DFT results

1. Co3O4 (Fd-3m), neutral O vacancy, 28-atom cell: DFT (PBEsol) (remark: not the ground state) cell spin magnetic moment 12 Bohr magnetons, largest local spin magnetic moment μ_spin 2.297 Bohr magnetons
2. InAl3O6 (R3), Sn substituting for In, 1 in 4: PBE+D3(BJ) cell spin magnetic moment 0.926 Bohr magnetons, largest local spin magnetic moment μ_spin 0.313 Bohr magnetons
3. L12 MnZn3 (Pm-3m), neutral O_i center, 32-atom cell: vdW-DF-C09 (remark: not the ground state; doubtful) cell spin magnetic moment 21.26 Bohr magnetons
4. cotunnite-type CaH2 (Pnma), Sc substituting for Ca, 1 in 8: r2SCAN meta-GGA (remark: doubtful: the moment doesn't fit the electron count, so bands are partly filled on this k-mesh) cell spin magnetic moment 0.719 Bohr magnetons, largest local spin magnetic moment μ_spin 0.232 Bohr magnetons
5. orthorhombic PZT 50/50 (Amm2), N_O center (next to 2 Zr), 16.7% N: r2SCAN meta-GGA cell spin magnetic moment 0.982 Bohr magnetons, largest local spin magnetic moment μ_spin 0.550 Bohr magnetons
6. graphite (carbon) (P6_3/mmc), neutral V_C center (site 1 of 2), 36-atom cell: DFT-LDA (remark: doubtful: the moment doesn't fit the electron count, so bands are partly filled on this k-mesh) cell spin magnetic moment 0.748 Bohr magnetons, largest local spin magnetic moment μ_spin 0.083 Bohr magnetons
7. trigonal GaAl5P6 (P3m1), neutral Al_P center (site 5 of 6), 36-atom cell: DFT (PBE) (remark: doubtful) cell spin magnetic moment 0.250 Bohr magnetons, largest local spin magnetic moment μ_spin 0.025 Bohr magnetons
8. chalcopyrite ZnGeAs2 (I-42d), neutral As vacancy, 32-atom cell: DFT (PBE) (remark: doubtful: the moment doesn't fit the electron count, so bands are partly filled on this k-mesh) cell spin magnetic moment 0.538 Bohr magnetons, largest local spin magnetic moment μ_spin 0.027 Bohr magnetons
9. β-tin nitride, neutral Li_i center, 28-atom cell: DFT (PBE) (remark: doubtful) cell spin magnetic moment 0.005 Bohr magnetons, largest local spin magnetic moment μ_spin 0.000 Bohr magnetons
10. rhombohedral ScInN2 (R-3m), Pb_Sc center, 1 in 7: r2SCAN meta-GGA cell spin magnetic moment 0.926 Bohr magnetons, largest local spin magnetic moment μ_spin 0.164 Bohr magnetons
11. cubic BaSrHfTiO6 (F-43m), neutral Sr_Hf center, 40-atom cell: vdW-DF-cx (remark: doubtful: a missing or small moment may come from starting with too little spin, or none) cell spin magnetic moment 0.000 Bohr magnetons, largest local spin magnetic moment μ_spin 0.000 Bohr magnetons
12. trigonal cesium hexafluorohafnate (P-3), neutral V_Cs center, 27-atom cell: revPBE cell spin magnetic moment 1 Bohr magnetons, largest local spin magnetic moment μ_spin 0.076 Bohr magnetons